Calculated properties

* TiVO4 (space group P-42_1m), +3% uniaxial strain along [110], other dimensions held: DFT (PBEsol) net magnetic moment μ 0.2 Bohr magnetons per atom
* Pb2FeNbO6 (space group P4/mmm), +0.5% biaxial strain in the (100) plane: DFT (PBE) density of states within about 0.2 eV of the Fermi energy 0.263 states/eV per atom, near-E_F spin polarization -50.31 %, largest single-site spin moment (m_max) 3.503 Bohr magnetons, E_strained − E_unstrained 0.381 meV per atom, average in-plane stress (σ_xx + σ_yy)/2 (tensile > 0) 1.246 GPa; vs expt.: unstrained PbFe0.5Nb0.5O3 (alloy, rhombohedral perovskite, R3): ordered moment = 2.55 μB (polycrystal, for Fe, 4.2 K, neutron diffraction)
* ordered Mg0.1Cd0.1Zn0.8Se (space group P3m1): DFT (r2SCAN) calculated E_g (direct) 1.539 eV
* Cr3MnSe4 (space group P2/m), +3.6% uniaxial strain along [100]: DFT (r2SCAN) calculated energy gap 0.0 eV
* layered perovskite Sr2MoO4 (space group I4/mmm), -3% biaxial strain in the (001) plane: PET-OMAD-S (machine-learned potential) E_strained − E_unstrained 27.26 meV per atom, average in-plane stress (σ_xx + σ_yy)/2 (tensile > 0) -11.52 GPa
* ordered NiGe0.5Si0.5 (space group Pmm2): PET-OMat-S (machine-learned potential) E_form -0.3 eV/atom
* BaNb4V2O16 (space group Amm2): PBE+U net magnetic moment μ 0.0 Bohr magnetons per atom
* Fe2Ni (space group Fd-3m): DFT (PBEsol) density of states within about 0.2 eV of the Fermi energy 0.869 states/eV per atom, near-E_F spin polarization -26.54 %, largest single-site spin moment (m_max) 1.976 Bohr magnetons
* CoIrSi4 (space group R-3m): PET-OMat-S (machine-learned potential) bulk modulus B_0 162 GPa
* caesium nickel chloride (space group P6_3/mmc): DFT (PBEsol) E_form -1.3 eV/atom
* MnCo7 (space group P4/mmm): DFT (PBEsol) volume per atom 11 Å^3/atom
* SnSi5 (space group P-6m2): DFT (r2SCAN) density of states within about 0.4 eV of the Fermi energy 0.083 states/eV per atom